Compound; System; Functional; Remark; Shortest Si(adsorbate)-Re(surface) bond length [angstrom]
SiH4 on unpassivated, bare Re(0001); molecularly adsorbed at 0.95 per nm²; vdW-DF2; partly dissociated, with a bond stretched by over 18%; 2.53